Cu(111) with 4.6 F per nm² on its terrace, etch step *CuF + *F → CuF2(g) (the Cu is an adatom, and takes F from the terrace), 0.88 nm² cell
functional: rev-vdW-DF2//r²SCAN+rVV10
remark: not checked against measurements; the open-shell product is less sure
reaction energy (to the separated products): 2.24 eV
desorption energy of the gaseous product: 2.72 eV

amorphous Al2O3 with 7.2 OH/nm², reaction O-H* + Ru(EtCp)(NC4H4) → O-Ru(NC4H4)* + EtCpH (Ru(EtCp)(NC4H4) = (ethylcyclopentadienyl)(pyrrolyl)ruthenium), 1.11 nm² cell
functional: rev-vdW-DF2//r²SCAN+rVV10
remark: not checked against measurements; one patch of a glass that a learned potential made; the slab has a lower form
reaction energy (from the separated reactants to the adsorbed products): 0.23 eV
reaction energy (from the separated reactants to the separated products): 1.88 eV
reaction energy (from the separated reactants to the separated products, with the surface annealed): 1.49 eV
desorption energy of the gaseous product: 1.64 eV

Al(C2H5)I on Al-terminated γ-TiAl(110)
functional: RPBE//rev-vdW-DF2
remark: the same calculation in rev-vdW-DF2 missed its lab check; some starts fell apart, so it may be short-lived
formation energy (against Al(s), CH4(g), HI(g) and H2(g)): -0.22 eV

a free-standing (010) film of 6 cation layers cut from polar orthorhombic (Pca21) Hf0.5Zr0.5O2, polar axis c, Hf and Zr in alternate planes, bare
functional: r²SCAN+rVV10
remark: the same calculation in HSE06 missed its lab check; the k-mesh can miss a band edge
ionisation energy (from the bulk band edge, mean of both faces): 7.72 eV

clean Ru(0001), reaction TiBr4 → TiBr3* + Br*, 1.01 nm² cell
functional: r²SCAN+rVV10
remark: this method missed its lab check on barriers; a higher saddle may lie on the way; other bonds change too
transition-state energy (relative to the separated reactants): -4.34 eV

Ni substituting for Al at the coincidence interface of NiAl(110) with two sheets of graphene, one antisite atom per 1.04 nm², matched at 9:20 surface cells, rotated by 30°, graphene strained by 0.8% and -1.2%
functional: r²SCAN+rVV10
remark: the same calculation in r2SCAN missed its lab check; an idealized interface, with no sites tried inside the graphene
Rice-Wang change in the work of separation per antisite atom (negative if embrittling) (antisite atom on the NiAl fracture surface): 0.00 eV
change in the work of separation per area (antisite atom on the NiAl fracture surface): 0.00 J/m²

α-gallium nitride, As-vacancy pair (AsN–VN), charge 0, spin 1/2, about Cs symmetry, nucleus: Ga with 4 N at 1.94 to 1.95 Å, 3.2 Å from the atom with the most spin, mean of 2 alike
functional: DD-PBE0 on HSE06 geometries
quadrupole coupling eQVzz/h of ⁶⁹Ga: -2.69 MHz
net spin on the atom (in its Voronoi cell): 0.006 electrons

reaction CoOI2(g) + e⁻ → CoOI⁺(g, rearranged) + I⁻(g) + e⁻
functional: B2GP-PLYP-D3(BJ)//ωB97X-D3(BJ)
remark: not checked against measurements; a ground state's spin is unsure
thermochemical threshold energy at 0 K: 7.57 eV

non-crystalline In-Zn oxide of metal composition In:Zn = 1:1, H atom (neighbours Zn at 1.69 Å (which has 3 O), Zn at 1.84 Å (4 O), In at 2.20 Å (5 O); nearest O at 2.67 and 2.69 Å) at interstitial H (charge -1; as H on metal; nearest metals Zn at 1.7 Å, Zn at 1.8 Å, In at 2.2 Å, Zn at 3.3 Å and Zn at 3.3 Å)
functional: HSE06 on r²SCAN geometries
remark: such values missed their lab check, which had only other elements; a learned potential made the glass; usually not the lowest form at this charge; includes a lasting rearrangement of the glass
quadrupole coupling C_Q of ²H: 0.050 MHz
field-gradient asymmetry η: 0.57

low-density amorphous InGaZnO4 (5.53 g/cm³), O atom (of a hydroxyl; neighbours Ga at 1.91 Å (which has 5 O), In at 2.18 Å (5 O); H at 0.973 Å; 0.97 Å from the defect) at interstitial H (charge -1; as a hydroxyl; nearest metals Ga at 2.4 Å, In at 2.8 Å, In at 2.8 Å, Ga at 2.9 Å and Zn at 2.9 Å)
functional: HSE06 ΔSCF on r²SCAN geometries
remark: a learned potential made the glass; it may ionize in a larger cell; metals trap two of the electrons, and in HSE06 such forms are almost never as stable as charge +1; includes a lasting rearrangement of the glass; without the cell's charged background, about 0.2 eV higher per unit of positive charge
core-level O 1s binding-energy shift (relative to its element's mean in the defect-free film): 0.86 eV

perovskite CaTiO3 with 1 N for O and 1 F for O in 8 formula units, lowest arrangement found, stress-free, space group P1
functional: GGA-PBEsol
remark: not checked against measurements
lowest zone-center optical phonon (40-atom cell, no LO-TO splitting): 90 cm-1
highest zone-center optical phonon (40-atom cell, no LO-TO splitting): 935 cm-1

a regular Hf-O bond near the interface of amorphous HfO2 on amorphous InGa3Zn2O8, 3.0 Å into the amorphous HfO2 from interface 1, total charge 0, reaction: Hf-O + H2 → Hf-H + H-O
functional: HSE
remark: one path at one site in one model; not checked against measurements
energy of the transition state relative to the neutral site alone and H2 in the gas: 1.73 eV

(0001)-oriented wurtzite GaN between shorted (111)-oriented iridium electrodes, 8 cation planes thick, fcc Ir strained to fit the film, abrupt single-domain model
functional: r²SCAN+rVV10
remark: not checked against measurements
out-of-plane electric field in the film (negative if it opposes the polarization): 3.1 MV/cm

ferroelectric orthorhombic (Pca2_1) Hf0.75Zr0.25O2 with 4.69% uncompensated oxygen vacancies (per O site), stress-free, one quasi-random Hf24Zr8O61 cell, single domain, axis 1 the long one and 3 along the polarization as counted from fluorite
functional: r²SCAN+rVV10
clamped-ion piezoelectric constant e33: 0.62 C/m²
internal-strain part of the piezoelectric constant e33: -2.38 C/m²
clamped-ion elastic constant C33: 427 GPa

Al7ScN8 (#8), P dopant on an Al site (PAl), an ordered alloy, on the 2a site with 4 N neighbours at a mean 1.91 Å
functional: G0W0 from r²SCAN + r²SCAN relaxation energies
remark: the host's gap may be too narrow; not converged with the cell's size; not checked against measurements
transition level above valence band (+2/0): 4.00 eV

O interstitial in amorphous In-Ga-O (In:Ga = 1:1), at a site where it rests at charge 0 as a peroxide ion, with O bonded to Ga at 2.00 Å, In at 2.16 Å, and O bonded to In at 2.22 Å, In at 2.34 Å, In at 2.53 Å
functional: DD-PBE0
remark: a learned potential made the glass; not checked against measurements, and a related check on crystals missed; one site in one model
transition level below conduction band (0/-2): 1.34 eV
transition level above valence band (0/-2): 2.37 eV